DFT results

At the DFT-r2SCAN level, orthorhombic Ga₃ScN₄(010) [Pmn2₁, #31] shows a specific surface energy of 1.7 J m⁻².
At the DFT-r2SCAN level, the (001) surface of Zr2N [P4/mmm] shows a specific surface energy of 1.8 J m⁻².